rev-vdW-DF2//r²SCAN+rVV10 predicts that EtSH adsorbed on amorphous HfO2 with 6.7 F per nm² (coverage 0.84 per nm², intact) (remark: not checked against measurements; one small patch, and a learned potential made the glass; the surface is metastable, as it has a lower form) has an adsorption energy (negative if bound) of -1.02 eV. r²SCAN with semicore states predicts that an O atom (bonded to 1 In, 1 Ga and 1 Zn at 1.85 to 2.09 Å) in amorphous In-Ga-Zn-O (In:Ga:Zn = 1:3:2) (defect-free, quenched sample 2) (remark: such values missed their lab check; a learned potential made the glass) has a quadrupole coupling C_Q of ¹⁷O of 4.43 MHz. r²SCAN gives a Zn atom (bonded to 5 O; 3.94 Å from the defect) at interstitial H (charge -1; as a hydroxyl; nearest metals Ga at 2.5 Å, Zn at 2.7 Å, In at 3.0 Å, In at 3.2 Å and Zn at 3.6 Å) in amorphous InGaZnO₄ (a-InGaZnO₄) (remark: not checked against measurements; a learned potential made the glass; metals trap two of the electrons, and in HSE06 such forms are almost never as stable as charge +1; includes a lasting rearrangement of the glass; without the cell's charged background, about 0.2 eV higher per unit of positive charge; with the core hole its sign may differ) an initial-state Zn 1s binding-energy shift (relative to its element's mean in the defect-free film) of 0.44 eV and an initial-state Zn 1s binding-energy shift (relative to the same atom without the defect) of 0.55 eV. r²SCAN+rVV10 gives a surface Ru atom (bonded to 9 Ru, and to Si of the adsorbate; 1.2 Å below the adsorbate-free surface's top heavy atom) beside reacted SiI4 (split into ISi (on O and Ru) and 3 × I (on Ru)) on Ru(0001)-(2×2) with 0.25 ML of O in hcp sites (coverage 0.99 per nm²) (remark: other products may be lower) a shortest bond length Ru-Ru of 2.58 Å, a longest bond length Ru-Ru of 2.75 Å and a bond length Ru-Si (to the adsorbate) of 2.31 Å. r²SCAN + Boltzmann transport with a constant relaxation time gives tetragonal YBi₂Cu₂O₄Se₂ (space group I4/mmm) (r2SCAN structure) (remark: this method missed its lab check on Hall coefficients for a constant mean free path; so anisotropic that a polycrystal's value can lie far from the mean; numerically unsure, as it hardly conducts in one direction) an ordinary weak-field Hall coefficient at 295 K (negative if electron-like) (field along a) of -7.26 ×10⁻¹⁰ m³/C, an ordinary weak-field Hall coefficient at 295 K (negative if electron-like) (field along c) of 9.45 ×10⁻¹⁰ m³/C and an ordinary weak-field Hall coefficient at 295 K (negative if electron-like) (averaged over directions) of -1.69 ×10⁻¹⁰ m³/C. r²SCAN-D4/SMD//B3LYP-D4 with 12 explicit outer waters gives the aqueous equilibrium [Si(C6H4O2)(OH)3]⁻ + C6H6O2 ⇌ [Si(C6H4O2)2(OH)]⁻ + 2 H2O (ligand, in any protonation state: catecholate) (remark: not checked against measurements, and ωB97M-V/SMD's mean absolute error on binding constants is 1.8 log units) a log10 of the equilibrium constant at 25 °C of 2.3. ωB97M-V//ωB97X-D3(BJ) predicts that gaseous BCl2(OH) (name: dichloro(hydroxy)borane) (remark: not checked against measurements) has a vertical ionization energy of 11.73 eV and an adiabatic ionization energy of 11.21 eV. rev-vdW-DF2 predicts that Ta(HN(CH3)2)(NH) adsorbed on N-terminated ε-TaN(10-11) has a shortest bond from adsorbate Ta to surface N of 2.10 Å, a shortest bond from adsorbate Ta to surface Ta of 2.68 Å, a shortest bond from adsorbate N to surface Ta of 2.17 Å, a longest Ta-N bond length within the adsorbate of 2.26 Å and a C-N bond length within the adsorbate of 1.48 Å. binary-encounter-Bethe (BEB) theory on Hartree-Fock orbitals with an ωB97M-V threshold gives gaseous GeO(OH)2 (name: dihydroxooxogermanium) (remark: not checked against measurements) a peak total electron-impact ionization cross section of 7.77 Å² and an electron energy at the peak of the ionization cross section of 90 eV. binary-encounter-Bethe (BEB) theory on Hartree-Fock orbitals with an ωB97M-V threshold predicts that gaseous GeMe3(tBu) (name: (tert-butyl)trimethylgermane) (remark: not checked against measurements) has a total electron-impact ionization cross section at 10 eV of 0.181 Å², a total electron-impact ionization cross section at 12 eV of 0.757 Å², a total electron-impact ionization cross section at 15 eV of 2.49 Å², a total electron-impact ionization cross section at 20 eV of 7.78 Å², a total electron-impact ionization cross section at 30 eV of 15.5 Å² and a total electron-impact ionization cross section at 50 eV of 21.7 Å². r²SCAN+rVV10//rev-vdW-DF2 predicts that CH₃C(CH₃)CH₃ on CsCl-structured RuSi(110), mixed Ru/Si termination (remark: the same calculation in rev-vdW-DF2 missed its lab check) has a formation energy (against CH4(g) and H2(g)) of 2.59 eV. HISS gives interstitial hydrogen in amorphous indium gallium zinc oxide (In:Ga:Zn = 3:1:2) (Fermi level at the conduction band minimum, against ½H2) (remark: a learned potential made the glass; not checked against measurements) a standard deviation over samples of the formation energy at the most stable site (charge +1) of 0.09 eV and a standard deviation over samples of the formation energy at the most stable site (charge -1, counting only the hydride at -1) of 0.22 eV. r²SCAN predicts that an O atom (bonded to 1 Ga and 2 Zn; 3.07 Å from the defect) at interstitial H (charge +1; as a hydroxyl; nearest metals Ga at 2.4 Å, Zn at 2.5 Å, Zn at 2.6 Å, Ga at 2.8 Å and Zn at 3.1 Å) in amorphous Ga-Zn mixed oxide with a molar Ga-to-Zn ratio of 1:2 (remark: not checked against measurements; a learned potential made the glass; without the cell's charged background, about 0.2 eV higher per unit of positive charge; with the core hole its sign may differ) has an initial-state O 1s binding-energy shift (relative to its element's mean in the defect-free film) of 0.02 eV and an initial-state O 1s binding-energy shift (relative to the same atom without the defect) of 0.10 eV. HSE06 predicts that polar orthorhombic (Pca21) HfO₂ with La on 6.25% of the cation sites and Ta on 6.25% of the cation sites (stress-free, one quasi-random Hf28La2Ta2O64 cell) (remark: not checked against measurements) has a lattice constant a of 5.272 Å, a lattice constant b of 5.072 Å and a lattice constant c of 5.096 Å. r²SCAN+rVV10 predicts that ZnEt2 adsorbed on Ir(111), with a quarter layer of O in fcc hollows (2×2) (coverage 0.98 per nm², reacted: split into ZnC2H5 (on Ir) and C2H5 (on Ir), 1 Zn-C bond opened) (remark: not checked against measurements) has a reactive adsorption energy from the gas (negative if exothermic) of -2.78 eV. transition-state theory on optB88-vdW//r²SCAN+rVV10 gives the reaction O-H* + Ru(tmm)(CO)3 → O-Ru(CO)3(tmm·H)* (Ru(tmm)(CO)3 = tricarbonyl(trimethylenemethane)ruthenium) at a full inhibitor layer of pivalic acid (bound by tBuCOOH + OH* → C5H9O2* + H2O; 2.8 per nm²), less one molecule per cell, on a-SiO₂ slab with 4.1 surface OH per nm² (1.45 nm² cell, gas at 10 Pa) (remark: not checked against measurements; an unconfirmed saddle; one patch of a glass that a learned potential made; the product can fall back, so it assumes a further step that takes 1 s; the slab has a lower form; with estimated vibrations) a log10 of the net rate per site in s⁻¹, ignoring competing reactions (150 °C) of -8.7, a log10 of the net rate per site in s⁻¹, ignoring competing reactions (250 °C) of -8.3 and a log10 of the net rate per site in s⁻¹, ignoring competing reactions (350 °C) of -9.2. r²SCAN + T-matrix and Boltzmann transport predicts that a substitutional iron impurity at the silicon site (Fe_{Si}) in 3C-SiC (charge +1, 1 unpaired electron, no free-carrier scattering, 1e20 defects/cm³) (remark: this method missed its lab check on dopants that give free carriers; leaves out scattering by the defect's spin or reorientation; may not be converged in the phonon mesh) has a lattice thermal conductivity at 300 K (with only the defect's mass change) of 323 W/(m K). optB88-vdW//rev-vdW-DF2 predicts that surface-bound CH₃NH on aluminum-terminated θ-CuAl₂(001) (remark: the same calculation in rev-vdW-DF2 missed its lab check) has a formation energy (against CH4(g), NH3(g) and H2(g)) of -0.33 eV. PBEsol + transition-state theory with r²SCAN vibrations predicts that hexagonal NbSi₂ (space group P6₂22) (stoichiometric crystal) (remark: the same calculation in r2SCAN missed its lab check on diffusion in compounds; a lower path may exist) has a Arrhenius activation energy at 300 °C of the net-transport (not tracer) diffusivity of Nb (in the basal plane) of 6.55 eV, a log10 of the net-transport (not tracer) diffusivity of Nb in cm²/s at 100 °C (in the basal plane) of -88.5, a log10 of the net-transport (not tracer) diffusivity of Nb in cm²/s at 300 °C (in the basal plane) of -57.5 and a log10 of the net-transport (not tracer) diffusivity of Nb in cm²/s at 400 °C (in the basal plane) of -49.0. RPBE + dilute-defect thermodynamics gives hexagonal Zr₄Al₃ (space group P6/mmm) (0.2 at.% excess Al) (remark: the same calculation in r2SCAN missed its lab check on diffusion in compounds; a lower path may exist) an effective activation energy at 300 °C of diffusion by the Zr vacancy, formation plus migration (in the basal plane) of 4.16 eV, an effective activation energy at 300 °C of diffusion by the Al interstitial, formation plus migration (in the basal plane) of 3.35 eV and an effective activation energy at 300 °C of diffusion by the Zr interstitial, formation plus migration (in the basal plane) of 5.64 eV. PBE0-D3(BJ)//ωB97X-D3(BJ) predicts that the gas-phase dissociative ionization e⁻ + SiMe(CF3) → Si(CF3)⁺ (rearranged) + CH3 + 2 e⁻ (remark: not checked against measurements) has a thermochemical threshold energy at 0 K of 9.97 eV. r²SCAN+rVV10 gives MgCp2 adsorbed on a free sheet of graphene (coverage 0.77 per nm², intact) a net Bader charge on the adsorbate of 0.00 e and a work function change on adsorption of 0.03 eV. LDA predicts that polar orthorhombic (Pca21) Hf₀.₅Zr₀.₅O₂ with In on 3.12% of the cation sites and Ta on 3.12% of the cation sites (stress-free, one quasi-random Hf15Zr15InTaO64 cell) (remark: not checked against measurements) has a lattice constant a of 5.197 Å, a lattice constant b of 4.995 Å and a lattice constant c of 5.014 Å. HSE06 on r²SCAN geometries gives an H atom (neighbours Zn at 1.74 Å (which has 3 O), In at 1.90 Å (4 O); nearest O at 2.90 and 2.92 Å) at an O vacancy holding two H (charge +2; as one H on metal and a hydroxyl; the missing O was bonded to 2 In and 2 Zn; nearest metals Zn at 1.8 Å, In at 2.1 Å, In at 2.4 Å, Zn at 3.0 Å and Ga at 3.4 Å) in amorphous In-Ga-Zn-O (In:Ga:Zn = 1:1:2) (remark: such values missed their lab check, which had only other elements; a learned potential made the glass) a quadrupole coupling C_Q of ²H of 0.048 MHz and a field-gradient asymmetry η of 0.61.